Compound & Space group & Case & Method & Remark & Result \\
\hline
Cu$_2$RuBr$_6$ & No. 148 & - & optB88-vdW & - & largest spin moment on one atom 0.739 μB \\
ScIn2S4Br & C2/m & - & DFT-HSE06 & without LO-TO splitting & top optical phonon 321 cm-1 \\
VTaGe4 & C2/m & - & DFT-PBEsol & - & lowest optical phonon at the zone centre (negative if imaginary) 132.8 cm⁻¹ \\
In$_3$Se$_2$S$_2$ & No. 12 & (001) in-plane biaxial strain of -4.5% & DFT-PBEsol & - & density of states within about 0.2 eV of the Fermi level 0.183 states/eV per atom; energy relative to the unstrained cell 33.51 meV/atom; mean in-plane stress, positive in tension -5.368 GPa \\